Calculated properties

crystal; symmetry; system; theory; remark; emission bandwidth at 300 K for electron capture by a center of charge 0 [eV]
Zn3O9S2; P21/m; Zn-site Li (Li_Zn), site 2e at 0.37 0.25 0.26; r²SCAN with HSE06 band edges; further charges may be stable; 0.74